Simulation summary

When a (011)-oriented Cs2TlSb7 surface (space group #2) is calculated with r2SCAN+rVV10 (remark: perhaps lowered by a distortion), the surface energy is 0.16 J/m2.
We ran r2SCAN+U on a (110)-oriented chromium niobate surface (space group #12) and found that its surface energy is 0.98 J/m2.